Calculated properties

## Cu at the Σ11 (113)[1-10] symmetric tilt grain boundary in bcc Mo, most stable site, one solute atom per 0.99 nm²
r²SCAN results
shortest Cu–Mo interatomic distance involving the solute: 2.49 angstrom
Bader charge of the Cu solute: -0.65 e
copper solute atomic volume from Voronoi analysis: 14.3 Å^3